With DD-r²SCAN, we obtain for Hf-site Au in m-hafnium oxide (total spin moment of 0 μB in the -1 charge state and 1 μB in the -2 charge state) (remark: such barriers missed their lab check, and real ones can be far lower) a classical capture barrier from the configuration-coordinate curves (electron capture at charge -1) of 0.38 eV and a Marcus capture barrier (electron capture at charge -1) of 0.37 eV.
Calculations on Bi on Si's site in β-Si3N4 (P63/m) (net spin 1 μB at charge -2 and 0 μB at charge -3) with HISS (remark: it has rearranged away from the named sites; one vibration describes it poorly; such barriers missed their lab check, and real ones can be far lower) yield a classical capture barrier from the configuration-coordinate curves (electron capture at charge -2) of 0.01 eV and a Marcus capture barrier (electron capture at charge -2) of 0.03 eV.